[AM05] MgZnYSi2 [Pmmm] (remark: doubtful: it includes the strain energy of another functional's geometry): ΔE_mix vs. P4/mmm Mg₂YSi₂ and P4/mmm Zn₂YSi₂ = -14.72 meV atom⁻¹